When VCrIr3Mn3 (P-6m2) is calculated with HSE06 (remark: doubtful: a missing or small moment may come from starting with too little spin, or none), the heat of formation is 0.78 eV atom⁻¹.
We ran HSE06 on Hf4PdPt3Ge4 (P-43m) and found that its heat of formation is -1.08 eV atom⁻¹.
When Li2MgZnN2 (R3m, No. 160) is calculated with WC (remark: doubtful: it includes the strain energy of another functional's geometry), the heat of formation is -0.50 eV atom⁻¹.
When Zr6PtAl2 (P-62m, No. 189) is calculated with HSE06, the heat of formation is -0.57 eV atom⁻¹.
When Ti6SnTe2 (P-62m, No. 189) is calculated with PET-OMat-S (machine-learned potential), the heat of formation is -0.36 eV atom⁻¹.
We ran SevenNet-l3i5 (machine-learned potential) on CaGa2B2O7 (R32) and found that its heat of formation is -2.35 eV atom⁻¹.
When ZrPtZn (Cmcm) is calculated with HSE06, the heat of formation is -0.97 eV atom⁻¹.
We ran AM05 on SnAuAgIn (I-4m2, No. 119) and found that its heat of formation is -0.02 eV atom⁻¹.